{"formula": "zinc-blende GaAs", "case": "N substituting for As paired with Sn substituting for Ga, charge 0, spin 1/2, about C3v symmetry, nucleus: As with 3 Ga at 2.45 to 2.46 Å and 1 Sn at 2.67 Å, 4.31 Å from the atom with the most spin, mean of 3 alike", "xc": "HSE06", "remark": "the isotropic part lacks core polarization; in a test radical the isotropic part was over 25% off the all-electron value", "principal ⁷⁵As hyperfine value (smallest in size) [MHz]": 110, "principal ⁷⁵As hyperfine value (middle in size) [MHz]": 114, "principal ⁷⁵As hyperfine value (largest in size) [MHz]": 190}